Simulation summary

* trigonal Br2 Pb1 (space group P-3m1, #164): r²SCAN+rVV10 crystallographic density Dx 5.76 g/cm³, energy relative to competing phases 40 meV per atom, atomisation energy per atom 3.02 eV per atom; vs experiment: Br2 Pb1 (Pnma): cohesive energy = 2.4 eV per atom; Br2 Pb1 (orthorhombic, Pnma): density = 6.69 g/cm³ (298 K)
* ThP (space group Fm-3m): r²SCAN+rVV10 crystallographic density Dx 8.72 g/cm³, energy relative to competing phases -301 meV per atom, atomisation energy per atom 6.69 eV per atom, N(EF) 0.59 per eV per atom; vs experiment: density = 8.813 g/cm³ (X-ray), cohesive energy = 1270 kJ/mol (heats of formation)
* tetragonal Ca3 H10 K2 Na2 (space group I4/mmm, #139): DFT (r2SCAN) crystallographic density Dx 1.47 g/cm³, atomisation energy per atom 2.40 eV per atom
* Tl2Hg7Te10 (space group P-4m2): DFT (PBE) crystallographic density Dx 7.14 g/cm³, energy relative to competing phases 46 meV per atom, atomisation energy per atom 1.68 eV per atom, N(EF) 0.32 per eV per atom